Simulation summary

With PBEsol on rescaled r2SCAN geometries, we obtain for one fluorine atom introduced into the amorphous Ti$_{42}$Si$_{8}$N$_{50}$ structure (in one cell, at the highest saddle of the easiest endless path, with nearby atoms Ti 2.01, Ti 2.03, Ti 2.07, N 2.30, Ti 2.49 Å away, without zero-point energy) (remark: not checked against measurements; a most stable site has a host atom moved to another place, and a lower one may have been missed; for H in metallic glasses such barriers are mostly above the measured ones; a learned potential made the glass) an activation energy of the diffusion coefficient of 2.51 eV.